crystal, space group, case, method, computed smallest direct gap [eV], measured
PbCl2, "P4_2/mnm, No. 136", in the PbBr2 lattice, MS2, 3.520, "unstrained PbCl2 (orthorhombic, Pnma): band gap 4.88 eV (298 K)"